Computed values

1. otherwise H-covered Si(110), gain peak (mostly the symmetric Si-H stretch of SiH3 bonded to Si) in the infrared difference spectrum (after less before, reacting groups only, field normal to the surface, 20 cm-1 line width) of the step SiH3Cl(g) → SiH3* + Cl* (at two bonded surface atoms (bare Si and bare Si)), 1.3 nm² cell: r²SCAN+rVV10 (remark: the product may have lower forms) harmonic frequency 2201 cm-1
2. sinoite (disilicon dinitride oxide), (v$_{O}$–H$_{i}$) defect complex, charge -2, C1 symmetry, local vibrational mode: the only one, mainly a stretch of Si-H: RPBE at r²SCAN's lattice harmonic vibrational frequency 1824 cm-1
3. gaseous PtBr3⁻, singlet, anion of: platinum tribromide: ωB97X-D3(BJ) mode 1 harmonic frequency (6 modes sorted low to high) 63 cm-1, mode 2 harmonic frequency (6 modes sorted low to high) 83 cm-1, mode 3 harmonic frequency (6 modes sorted low to high) 83 cm-1, mode 4 harmonic frequency (6 modes sorted low to high) 221 cm-1, mode 5 harmonic frequency (6 modes sorted low to high) 254 cm-1, mode 6 harmonic frequency (6 modes sorted low to high) 278 cm-1
4. dried amorphous SiO2, with strained, exposed Si and 1.4 free OH per nm², band of the Si-O stretch of OH bonded to Si (mixed with the motion of the slab's own bonds; 2 modes per cell), 1.5 nm² cell: rev-vdW-DF2 (remark: such values missed their lab check in r2SCAN+rVV10; one small patch, and a learned potential made the glass) ω$_{harm}$ (intensity-weighted mean) 929 cm-1
5. bixbyite indium oxide, (O$_{i}$–O$_{i}$) defect complex, charge 0, C1 symmetry, local vibrational mode: the highest of 2, mainly a stretch of O-O: HSE06 at r²SCAN's lattice (remark: its lab check passed, but had no case like this) harmonic vibrational frequency 1008 cm-1
6. beta-silicon nitride [P6$_3$/m], (C$_{N}$–C$_{Si}$) defect complex, charge 0, Cs symmetry, local vibrational mode: the 2nd highest of 3, mainly a stretch of N-C, in a phonon gap: PBEsol at r²SCAN's lattice (remark: its lab check passed, but had no case like this; may lie within the host's longitudinal optical band) harmonic vibrational frequency 779 cm-1
7. baddeleyite-type hafnium oxide, (C$_{O}$–Zr$_{Hf}$) defect complex, charge +4, at a 3-fold site of O, C1 symmetry, local vibrational mode: the 3rd highest of 3: r2SCAN meta-GGA (remark: its lab check passed, but had no case like this; may lie within the host's longitudinal optical band) harmonic vibrational frequency 858 cm-1, ω$_{harm}$ (¹²C → ¹³C at the defect's C) 854 cm-1
8. wurtzite gallium nitride [P6$_3$mc], (In$_{Ga}$–H$_{i}$) defect complex, charge -1, Cs symmetry, local vibrational mode: the highest of 3, mainly a stretch of In-H: HSE06 at r²SCAN's lattice harmonic vibrational frequency (72-site supercell, single k-point) 1524 cm-1
9. monoclinic ZrO2 [P21/c], Al on Zr's site next to interstitial H, charge 0, C1 symmetry, local vibrational mode: the 2nd highest of 2, a bend or wag of H across its bond to O: r2SCAN meta-GGA harmonic vibrational frequency 964 cm-1, harmonic vibrational frequency (72-site supercell, single k-point) 959 cm-1, ¹⁸O-labelled mode wavenumber in the harmonic approximation (label replacing one ¹⁶O at 0.97 Å from the H of the defect) 963 cm-1
10. hydroxylated (010) β-Ga$_2$O$_3$ (OH coverage: 5.8 nm⁻² terminal, 5.8 nm⁻² bridging), band of the O-H stretch of hydrogen-bonded OH bonded to two Ga (the 3rd highest in wavenumber of 4 such; 2 modes per cell), computational cell 1.4 nm² in area: r²SCAN+rVV10 (remark: such values missed their lab check in r2SCAN+rVV10; noisy force constants) ω$_{harm}$ (intensity-weighted mean) 3262 cm-1, harmonic wavenumber after deuteration (H → D) 2378 cm-1
11. gaseous AsF2Br⁺, doublet, cation of: bromodifluoroarsine: ωB97X-D3(BJ) mode 1 harmonic frequency (6 modes sorted low to high) 157 cm-1, mode 2 harmonic frequency (6 modes sorted low to high) 198 cm-1, mode 3 harmonic frequency (6 modes sorted low to high) 259 cm-1, mode 4 harmonic frequency (6 modes sorted low to high) 321 cm-1, mode 5 harmonic frequency (6 modes sorted low to high) 803 cm-1, mode 6 harmonic frequency (6 modes sorted low to high) 811 cm-1
12. gaseous WO2Cl, name: chlorodioxotungsten: ωB97X-D3(BJ) mode 1 harmonic frequency (6 modes sorted low to high) 93 cm-1, mode 2 harmonic frequency (6 modes sorted low to high) 162 cm-1, mode 3 harmonic frequency (6 modes sorted low to high) 320 cm-1, mode 4 harmonic frequency (6 modes sorted low to high) 438 cm-1, mode 5 harmonic frequency (6 modes sorted low to high) 1021 cm-1, mode 6 harmonic frequency (6 modes sorted low to high) 1078 cm-1
13. bare Ru(0001), band of the in-plane vibration of H bonded to three Ru (the lower in wavenumber of 2 such; one mode per cell) at the reacting site after the step H2O → OH* + H* (H2O dissociates at a bond to H), 1.0 nm² cell: r²SCAN+rVV10 (remark: such values missed their lab check in r2SCAN+rVV10; the product may have lower forms) harmonic frequency 780 cm-1, harmonic wavenumber after deuteration (H → D) 552 cm-1
14. gaseous YH2, name: yttrium dihydride: ωB97X-D3(BJ) mode 1 harmonic frequency (3 modes sorted low to high) 482 cm-1, mode 2 harmonic frequency (3 modes sorted low to high) 1454 cm-1, mode 3 harmonic frequency (3 modes sorted low to high) 1516 cm-1
15. IGZO [P2/m], (Al$_{Ga}$–H$_{i}$) defect complex, Ga and Zn ordered in rows, charge +1, C1 but nearly Cs symmetry, local vibrational mode: the 2nd highest of 4, a bend or wag of H across its bond to O: r2SCAN meta-GGA harmonic vibrational frequency 864 cm-1, ¹⁸O-labelled mode wavenumber in the harmonic approximation (label replacing one ¹⁶O at 0.97 Å from the H of the defect) 862 cm-1
16. hydroxylated α-Al$_2$O$_3$(0001) slab bearing 15.3 bridging OH per square nanometer of surface, band of the bend of OH bonded to two Al (the highest in wavenumber of 3 such; one mode per cell) at the reacting site before the step O-H* + SiMe2(NMe2)2 → O-SiMe2(NMe2)* + HNMe2, computational cell 1.4 nm² in area: rev-vdW-DF2 (remark: such values missed their lab check in r2SCAN+rVV10) harmonic frequency 914 cm-1
17. hydrogen-terminated Si$_{0.5}$Ge$_{0.5}$(100) (2×1 reconstruction, one hydrogen atom at each end of every dimer), band of the Si-H stretch of SiH bonded to two Ge and Si (mixed with the Si-H stretch of SiH bonded to Ge and two Si; 2 modes per cell), computational cell 1.2 nm² in area: DFT (PBEsol) (remark: one random arrangement of the alloy) ω$_{harm}$ (intensity-weighted mean) 2096 cm-1
18. C [Fd-3m], Al on C's site next to interstitial H, charge 0, Cs symmetry, local vibrational mode: the 2nd highest of 2: PBEsol at r²SCAN's lattice harmonic vibrational frequency 2055 cm-1
19. HfZrO4 [Pc], vacancy of O next to interstitial H, polar orthorhombic phase, Hf and Zr in alternate (001) planes, charge +1, at a 3-fold site of O, C1 symmetry, local vibrational mode: the 3rd highest of 3: HSE06 at r²SCAN's lattice (remark: the H fills the vacancy; the structure may be metastable in r2SCAN; may lie within the host's longitudinal optical band) harmonic vibrational frequency 802 cm-1
20. Ge(100)-(2×1), with one OH and one H on each dimer, and every OH on the same side of the row, band of the Hf-Cl stretch of Cl bonded to Hf (the higher in wavenumber of 2 such; one mode per cell) at the reacting site after the step O-H* + HfCl4 → O-HfCl3* + HCl, 1.3 nm² cell: rev-vdW-DF2 (remark: the product may have lower forms) harmonic frequency 368 cm-1
21. 4H-silicon carbide, point defect Mg$_{Si}$, 4H polytype, charge -2, C3v symmetry, local vibrational mode: the highest of 4, mostly of atoms other than the defect's Mg, 2-fold degenerate: HSE06 at r²SCAN's lattice (remark: may lie within the host's longitudinal optical band) harmonic vibrational frequency 975 cm-1
22. gaseous V(SH), name: (sulfanyl)vanadium: ωB97X-D3(BJ) mode 1 harmonic frequency (3 modes sorted low to high) 384 cm-1, mode 2 harmonic frequency (3 modes sorted low to high) 512 cm-1, mode 3 harmonic frequency (3 modes sorted low to high) 2718 cm-1
23. zinc-blende gallium arsenide [F$\bar{4}$3m], (Si$_{As}$–Si$_{Ga}$) defect complex, charge 0, C3v symmetry, local vibrational mode: the 3rd highest of 4, 2-fold degenerate: r2SCAN meta-GGA harmonic vibrational frequency 357 cm-1, harmonic vibrational frequency (64-site supercell, single k-point) 358 cm-1, harmonic vibrational frequency ω after ²⁸Si-to-³⁰Si isotopic substitution of the defect's two Si atoms 347 cm-1
24. zircon (ZrSiO$_4$), (F$_{O}$–H$_{i}$) defect complex, charge -1, C1 symmetry, local vibrational mode: the 2nd highest of 4, a bend or wag of H across its bond to Si: PBEsol at r²SCAN's lattice harmonic vibrational frequency 1261 cm-1
25. gaseous OsOCl⁺, triplet, cation of: chlorooxoosmium: ωB97X-D3(BJ) (remark: a ground state's spin is unsure) mode 1 harmonic frequency (3 modes sorted low to high) 139 cm-1, mode 2 harmonic frequency (3 modes sorted low to high) 493 cm-1, mode 3 harmonic frequency (3 modes sorted low to high) 1145 cm-1
26. gaseous AuBr2⁻, singlet, anion of: gold dibromide: ωB97X-D3(BJ) mode 1 harmonic frequency (4 modes sorted low to high) 70 cm-1, mode 2 harmonic frequency (4 modes sorted low to high) 70 cm-1, mode 3 harmonic frequency (4 modes sorted low to high) 205 cm-1, mode 4 harmonic frequency (4 modes sorted low to high) 253 cm-1
27. pristine Mo(110) slab, band of the symmetric Mo-N stretch of NH2 bonded to two Mo (mixed with the skeletal bend at Mo bonded to 10 Mo and N; one mode per cell) at the reacting site after the step NH3 → NH2* + H* (NH3 dissociates at a bond to H), computational cell 1.1 nm² in area: DFT (PBEsol) (remark: such values missed their lab check in r2SCAN+rVV10; the product may have lower forms) harmonic frequency 521 cm-1
28. (10$\bar{1}$0) face of AlN whose topmost Al atoms each carry one NH$_2$ and whose topmost N atoms each carry one H, band of the bend of NH bonded to Al and Mo (mixed with the antisymmetric Mo-O stretch of O bonded to Mo; one mode per cell) at the reacting site after the step N-H* + MoO2Cl2 → N-MoO2Cl* + HCl, computational cell 0.9 nm² in area: r²SCAN+rVV10 (remark: the product may have lower forms) harmonic frequency 1020 cm-1
29. gaseous Cu(NH2), name: amidocopper: ωB97X-D3(BJ) mode 1 harmonic frequency (6 modes sorted low to high) 593 cm-1, mode 2 harmonic frequency (6 modes sorted low to high) 625 cm-1, mode 3 harmonic frequency (6 modes sorted low to high) 766 cm-1, mode 4 harmonic frequency (6 modes sorted low to high) 1556 cm-1, mode 5 harmonic frequency (6 modes sorted low to high) 3492 cm-1, mode 6 harmonic frequency (6 modes sorted low to high) 3574 cm-1
30. cubic scandium oxide, point defect H$_{i}$, charge +1, C1 symmetry, local vibrational mode: the highest of 3, mainly a stretch of O-H: r2SCAN meta-GGA (remark: rough, as the stretch pulls hard on its neighbours) harmonic vibrational frequency 3081 cm-1, wavenumber ν̃ in the harmonic approximation for ²H on the defect's H site 2247 cm-1, ¹⁸O-labelled mode wavenumber in the harmonic approximation (label replacing one ¹⁶O at 1.00 Å from the H of the defect) 3071 cm-1
31. H$_2$S/zb-ZnS(110) (one molecule per top-layer Zn, 1/3 dissociated into SH and H), band of the wag of SH2 bonded to Zn (the lower in wavenumber of 2 such; 3 modes per cell), computational cell 1.2 nm² in area: rev-vdW-DF2 ω$_{harm}$ (intensity-weighted mean) 510 cm-1
32. gaseous AsO2H, name: hydridodioxoarsenic: ωB97X-D3(BJ) mode 1 harmonic frequency (6 modes sorted low to high) 325 cm-1, mode 2 harmonic frequency (6 modes sorted low to high) 472 cm-1, mode 3 harmonic frequency (6 modes sorted low to high) 848 cm-1, mode 4 harmonic frequency (6 modes sorted low to high) 1008 cm-1, mode 5 harmonic frequency (6 modes sorted low to high) 1111 cm-1, mode 6 harmonic frequency (6 modes sorted low to high) 2281 cm-1